First-principles data

formula; symmetry; case; functional; remark; formation energy at the VBM for charge state 0 [eV]; formation energy at the VBM for charge state -1 [eV]
Sr₃InRhO₆; R3̄c; substitutional Mg on the In site, in the growth that favours it most; r2SCAN with HSE06 band edges; further charges may be stable; 0.34; 1.32